Calculated properties

Compound; Space group; Case; Method; Remark; Result
hydroxylated hexagonal La2O3(0001) (10.0 OH/nm²); -; "O atom (in CHO2; bonded to C, and to La of the surface; accepting an H bond from O) of the adsorbed product of the step OH* + HCOOH → O2CH* + H2O, adsorbed at an areal density of 0.83/nm²"; r²SCAN ΔSCF on r²SCAN+rVV10 geometries; "its lab check passed, but had no case like this; one of several forms of this termination; the surface is metastable, as it has a lower form; the substrate's O line converged slowly; the product may have lower forms; a little less sure, as it converged slowly"; "O 1s CLS relative to the substrate component 3.82 eV; core-hole screening contribution to the O 1s BE shift relative to the substrate signal 1.60 eV"
second intermediate in Si–O bond cleavage of Si(OSiH3)2(OCH3)-OSiH3 (SiO2 cluster model) by H3PO4 in water; -; "3 further explicit waters, etchant at 1 mol/L, associative path; at this point: adduct"; ωB97M-V/SMD//B3LYP-D4; -; "Wiberg bond index (WBI) for the Si-O bond to the departing group 0.68; partial charge on the central Si from IAO population analysis 1.87 e; IAO charge on the leaving O -1.00 e"
cubic Zn4SeS3; P-43m, no. 215; B_i center, chemically ordered alloy; r²SCAN with HSE06 band edges; "a lower state may be missing; the host's gap may be too narrow"; "charge-state transition level (+1/0) referenced to the VBM 1.79 eV; charge-state transition level (+1/0) under the CBM 1.24 eV; charge-state transition level (0/−1) referenced to the VBM 2.60 eV; charge-state transition level (0/−1) under the CBM 0.43 eV"
amorphous InZnO_x (In/Zn = 2/1); -; "In atom (bonded to 5 O and 1 H; to 6 O without the defect; 1.88 Å from the defect) at an O vacancy holding two H (charge 0; as two H on metals; the missing O was bonded to 2 In and 2 Zn; nearest metals Zn at 2.1 Å, In at 2.3 Å, In at 2.5 Å, In at 3.0 Å and Zn at 3.3 Å)"; LAK on r²SCAN geometries; "such values missed their lab check, which had only other elements; a learned potential made the glass; includes a lasting rearrangement of the glass"; quadrupole coupling constant C_Q of ¹¹⁵In -164 MHz
monoclinic HfO2; -; V_O–W_Hf center, at the O site with 4 Hf neighbors (average distance 2.20 Å), spin moment 2 μB in the 0 charge state and 3 μB in the -1 charge state, with the -1 charge state in a metastable structure; DD-r²SCAN; -; "charge-state transition level (0/−1) referenced to the VBM 5.71 eV; charge-state transition level (0/−1) under the CBM 0.87 eV"
gas-phase reaction of ZrCl4 with CH3C(O)OH to form Zr(CH3C(O)O)Cl3 by proton transfer and HCl elimination; -; -; transition-state theory with Eckart tunneling on CCSD(T)//ωB97X-D3(BJ); "the same calculation in ωB97M-V missed its lab check on rates; its basis overbinds saddles with such heavy atoms, so the barrier is probably too low"; "log10 of the bimolecular rate constant in cm³/(molecule·s) at 100 °C (high-pressure limit) -14.6; log10 of the bimolecular rate constant in cm³/(molecule·s) at 200 °C (high-pressure limit) -14.5; log10 of the bimolecular rate constant in cm³/(molecule·s) at 300 °C (high-pressure limit) -14.5; log10 of the bimolecular rate constant in cm³/(molecule·s) at 400 °C (high-pressure limit) -14.4"
bixbyite In2O3; Ia-3; Ti on In's site next to a vacancy of In, on the In site with 6 O neighbours at a mean 2.18 Å and the In site with 6 O neighbours at a mean 2.19 Å, net spin 1 μB at charge +1 and 0 μB at charge 0; HSE06 hybrid DFT; "one charge is never the lowest (negative U); the host also self-traps holes; such barriers missed their lab check, and real ones can be far lower"; non-radiative hole-capture barrier by Marcus theory, starting from charge state 0 0.03 eV
wurtzite AlN; -; Hf_Al–C_N center, most favourable atomic arrangement for each defect charge; HSE06 hybrid DFT; not checked against measurements; "formation energy relative to the unstrained crystal at -1.5% hydrostatic volume strain, charge +1, Fermi energy at the valence band edge 219 meV; formation energy relative to the unstrained crystal at +1.5% hydrostatic volume strain, charge +1, Fermi energy at the valence band edge -211 meV; strain-induced shift in formation energy under -2% in-plane biaxial strain on (001), q = +1, EF = E_VBM 482 meV; strain-induced shift in formation energy under +2% in-plane biaxial strain on (001), q = +1, EF = E_VBM -479 meV; ΔE_form (-1% strain, uniaxial stress ∥ [100], q = +1, EF at VBM, most stable orientation) 80 meV; ΔE_form (+1% strain, uniaxial stress ∥ [100], q = +1, EF at VBM, most stable orientation) -84 meV"
(01-12) GaF3 at the fivefold site; -; reaction Ga(tfac)2* + F* + Htfac(g) → Ga(tfac)3* + HF(g) (tfac = trifluoroacetylacetonate) at a top Ga atom (originally bonded to 5 F), simulation cell with a 2.01 nm² cross-section parallel to the surface; rev-vdW-DF2//r²SCAN+rVV10; "not checked against measurements; a state may be metastable"; ligand uptake energy (negative = exothermic) 1.05 eV
bare CoSi2(111), ending in a Si-Co-Si trilayer; -; ordered monolayer of the amine C18H39N (R-NH2 → RNH2*, R = octadecyl), molecular coverage 3.28 nm⁻², 2 per periodic cell; rev-vdW-DF2; not checked against measurements; "energy change per molecule on reaction of the gas with the uncoated surface (negative if energy is released) -2.30 eV; area-normalised energy of reaction between the uncoated substrate and the vapour (negative when exothermic) -7.5 eV/nm²; substrate work function before coating 5.32 eV"
clean Co(0001) surface; -; C atom (bonded to H, 2 C and Mo, and to Co of the surface) of intact adsorbed Mo(C6H6)2, adsorbed at an areal density of 1.19/nm²; r²SCAN ΔSCF on r²SCAN+rVV10 geometries; "its lab check passed, but had no case like this; partly dissociated, with a bond stretched by over 18%"; C 1s binding energy (referenced to the Fermi level, calibrated to one measured line) 284.12 eV
amorphous InGaO_x (In/Ga = 2/1); -; "In atom (bonded to 5 O and 1 H; to 5 O without the defect; 2.28 Å from the defect) at interstitial H (charge -1; as H on metal; nearest metals Ga at 1.6 Å, In at 2.3 Å, In at 2.9 Å, In at 3.5 Å and In at 3.6 Å)"; r2SCAN meta-GGA; "such values missed their lab check, which had only other elements; a learned potential made the glass; usually not the lowest form at this charge; includes a lasting rearrangement of the glass; the sign means little, as η is near 1"; "quadrupole coupling constant C_Q of ¹¹⁵In 280 MHz; η (EFG) 0.95"
β-Si3N4(0001) surface terminated with 6.0 F and 6.0 NH per nm²; -; ligand transfer F* + SiHCl(CH3)2 → Cl* + SiHF(CH3)2, which hands Cl to a top Si atom (originally bonded to 3 N and 1 F), simulation cell with a 1.50 nm² cross-section parallel to the surface; r²SCAN+rVV10; -; "Cl-Si separation at the saddle point (bond formed in the reaction) 2.37 Å; Si-F separation at the saddle point (bond formed in the reaction) 1.75 Å; Si-Cl separation at the saddle point (bond broken in the reaction) 2.74 Å; F-Si separation at the saddle point (bond broken in the reaction) 1.89 Å; ν_imag of the transition state (lower bound) 67 1/cm"
orthorhombic Ni2Si; Pnma, no. 62; Fe dissolved, chemical-potential range limited by precipitation of the pure elements or by vacancies forming spontaneously, without other compounds as competing phases; PBEsol on r²SCAN geometries; the same calculation in r2SCAN missed its lab check; "activation energy for Ni-vacancy-mediated diffusion at equilibrium under Ni-rich conditions, referenced to the most stable site 2.91 eV; equilibrium activation energy for diffusion by the Ni vacancy mechanism, relative to its most stable site (Si-rich limit) 1.65 eV"
InGaZnO4; -; oxygen recoil atom, layered Ga/Zn-ordered structure (b < a < c), PKA bonded to 2 Ga and 2 Zn, 182-atom supercell at 0 K, recoil along [0.39 -1 -0.17], 62° from aiming at a bonded neighbour, passing 0.5 Å from the O atom 4.2 Å ahead; r²SCAN molecular dynamics; -; "maximum PKA displacement at a recoil energy of 11.9 eV 2.46 Å; maximum PKA displacement at a recoil energy of 13.1 eV 2.68 Å"
RuO4 adsorbed on Al/Ru-terminated RuAl(110); -; -; detailed balance with unit sticking on rev-vdW-DF2; this method missed its lab check on binding energies; "desorption rate constant at 200 °C, log10(k/s⁻¹) -49.8; desorption rate constant at 300 °C, log10(k/s⁻¹) -38.1; desorption rate constant at 400 °C, log10(k/s⁻¹) -29.9"
amorphous InGaO_x (In/Ga = 1/5); -; O atom (bonded to 4 Ga at 1.92 to 2.23 Å), quenched, defect-free, sample ID 5; r²SCAN with semicore states; "such values missed their lab check; a learned potential made the glass"; NQCC C_Q for ¹⁷O -2.51 MHz
Fd-3m Si_(1−x)Zn_x with x = 0.781% (3.9×10²⁰ substitutional Zn atoms per cm³); -; periodic dopants in the neutral charge state, lattice vectors of the r2SCAN-relaxed undoped host, spin-orbit effects omitted; TASK on r²SCAN geometries; "not checked against measurements; its carriers are neither clearly free nor bound; the valence band edge is ill-defined"; "computed VBM-referenced mean energy of the in-gap impurity band (IB) for majority spin 0.09 eV; computed lower edge of the majority-spin in-gap impurity band relative to the VBM -0.01 eV; computed height of the majority-spin in-gap dopant band top above the VB edge 0.24 eV; occupancy of the majority-spin in-gap impurity band 41 %; fraction of the majority-spin in-gap impurity band localized on Zn 11 %; fraction of the majority-spin in-gap impurity band localized on the nearest neighbors of Zn 21 %"
amorphous mixed oxide of indium, gallium and zinc in the atomic proportions 3:2:1; -; "O atom (bonded to 2 In, 1 Ga and 1 Zn; 2.52 Å from the defect) at an O vacancy holding one H (charge -1; as H on metal; the missing O was bonded to 1 In, 2 Ga and 1 Zn; nearest metals Ga at 1.8 Å, In at 1.9 Å, Ga at 2.3 Å, Zn at 2.3 Å and Ga at 3.5 Å)"; HSE06 on r²SCAN geometries; "such values missed their lab check; a learned potential made the glass; metals trap two of the electrons, and in HSE06 such forms are almost never as stable as charge +1"; NQCC C_Q for ¹⁷O 2.56 MHz
cubic diamond (C); -; N_C–Mg_C center, q = -1, C3v; r2SCAN meta-GGA; -; "⟨d(N–C)⟩ over 3 C neighbors of the defect N 1.482 Å; net μ_spin 0 μ_B"
the reaction CH3CH2OH* → CH2CH2OH* + H* on Ru(0001) precovered with 1.3 dmbd per nm²; -; 1.59 nm² cell, dmbd: 2,3-dimethylbutadiene; harmonic transition-state theory on optB88-vdW//rev-vdW-DF2; "the same calculation in rev-vdW-DF2 missed its lab check on clean surfaces' barriers; any barrier to entering the layer is left out"; decadic logarithm of the reactive sticking coefficient at 300 °C in the absence of blocking by the layer -3.3
W substituting for Sc at the coincidence interface of Al3Sc(111) with Ti(0001); -; substituting for Sc 3.6 Å from the interface plane, one solute atom per 0.87 nm², matched at 1:4 surface cells, rotated by 0°, Ti strained by -1.6% and -1.6%; r2SCAN meta-GGA; "not checked against measurements; an idealized interface, with no sites tried inside the Ti"; segregation energy from substitutional solution in the Al3Sc bulk (negative when the solute is bound) -0.32 eV
Mg-for-N substitution at one site in the top plane of the N-terminated epsilon-TaN(10-11) surface; -; Mg does not stay on-site when relaxed; rev-vdW-DF2; -; "height of the magnesium atom over the uppermost atoms of the pristine surface 1.10 Å; off-centre displacement of the magnesium atom 1.82 Å; shortest d(Mg–N) 2.28 Å; shortest d(Mg–Ta) 2.89 Å; Bader effective charge of Mg 0.90 e; max. host atom displacement 0.13 Å"
lone Ir ad-atom on Mg(0001); -; -; DFT (PBEsol); "the same calculation in r2SCAN+rVV10 missed its lab check on barriers; the adatom is metastable, as it's lower once it enters or rearranges the surface"; Ea for exchange with a surface atom 0.067 eV
gas-phase conversion of SiH2I2 to SiHI2NHN(CH3)2 via protonolysis by (CH3)2NNH2 with release of H2; -; -; transition-state theory with Eckart tunneling on PBE0-D3(BJ)//ωB97X-D3(BJ); the same calculation in ωB97M-V missed its lab check on rates; "log10 of the bimolecular rate constant in cm³/(molecule·s) at 100 °C (high-pressure limit) -32.1; log10 of the bimolecular rate constant in cm³/(molecule·s) at 200 °C (high-pressure limit) -28.8; log10 of the bimolecular rate constant in cm³/(molecule·s) at 300 °C (high-pressure limit) -26.6; log10 of the bimolecular rate constant in cm³/(molecule·s) at 400 °C (high-pressure limit) -24.9"
gaseous RhBrCl2; -; -; PW6B95-D3(BJ)//ωB97X-D3(BJ); a ground state's spin is unsure; "singlet–triplet energy difference (triplet minus singlet) -6.7 kJ/mol; energy of the quintet relative to the singlet 21.5 kJ/mol"
the reaction AlCl2I* → AlCl2* + I* on Al-terminated NiAl(100); -; -; rev-vdW-DF2; -; "Al–I distance in the transition state, breaking bond 3.48 Å; transition-state imaginary-mode wavenumber with immobile slab atoms, sign dropped 93 1/cm; net atomic Bader charges summed over the adsorbate in the transition state -1.47 e; zero-point vibrational energy correction to the forward reaction barrier -0.01 eV"
wurtzite GaN; -; V_N–Sn_Ga center, most favourable atomic arrangement for each defect charge; DD-r²SCAN; not checked against measurements; "charge-state transition level (+1/0) referenced to the VBM 2.88 eV; dε(+1/0)/dP, referenced to the VBM -4 meV/GPa; linear pressure coefficient of E_CBM − ε(+1/0) 42 meV/GPa"
bare monoclinic ZrO2(-111); -; "surface Zr atom (bonded to 6 O, and to S of the adsorbate; 1.3 Å below the adsorbate-free surface's top heavy atom) beside reacted BuSH (split into C4H9S (on Zr) and H (on O)), coverage 0.75 per nm²"; r²SCAN+rVV10; other products may be lower; "minimum Zr–O bond length 2.07 Å; maximum bond distance r_max(Zr–O) 2.27 Å; d(Zr–S_ads) 2.61 Å"
a shorted capacitor of tetragonal (P4mm) BaTiO3 (001) between RuO2-ended SrRuO3(001) electrodes; -; 17 cation planes thick, ending in BaO, cubic perovskite SrRuO3 strained to fit the film, abrupt single-domain model, with La in place of all the outermost cations at its top interface, polarized away from the top interface, reached by spontaneous reversal from the opposite polarity; PBEsol on r²SCAN+rVV10 geometries; "not checked against measurements; sensitive to spin; a band edge is near the Fermi level in r2SCAN+rVV10, so carriers may spill into the film; sensitive to spin in the reference capacitor"; shift of the top interface's electron barrier from the stoichiometric interface's (with the stoichiometric capacitor polarized the opposite way) 0.09 eV
elementary step CH3CH2I* → CH2CH2I* + H* on (CH3)3CN-covered Mo(110) with 2.9 preadsorbed (CH3)3CN per nm²; -; 1.75 nm² of surface per periodic cell; harmonic transition-state theory on r²SCAN+rVV10//rev-vdW-DF2; "the same calculation in rev-vdW-DF2 missed its lab check on clean surfaces' barriers; the barrier may be too high, as the path starts above the reactants' lowest state; the path may rise further; only an estimate, as no saddle converged; further bonds break past the saddle"; "log₁₀ of the forward rate constant kf (s⁻¹) at 200 °C 4.5; log₁₀ of the forward rate constant kf (s⁻¹) at 300 °C 5.8; log₁₀ of the forward rate constant kf (s⁻¹) at 400 °C 6.7"
elementary step CHC* → C2* + H* on the Al/Cu-terminated θ-CuAl2(101) surface; -; -; r²SCAN+rVV10//rev-vdW-DF2; "not checked against measurements; the surface itself rearranges"; surface reaction energy ΔE, each adsorbate in its own cell 0.44 eV